Computed values

r²SCAN gives LiZn2AlSe4 [I-42m] a ΔH$_{f}$ of -1.1 eV/atom.